Calculated properties

Within DFT (PBEsol), Ca2Mg2SnGe (Imma) is found to have a mean atomic volume of 25 A^3/atom.